Computed values

MnPt$_2$Al, (110) slab, about 12 Å thick, with Ga for the outermost Al
functional: HSE06 hybrid DFT
magnetic moment: 1.1 μB/atom

YC (C2/m), (010) surface, 7.0 Å film
functional: DFT (PBEsol)
surface energy σ: 1.5 J/m²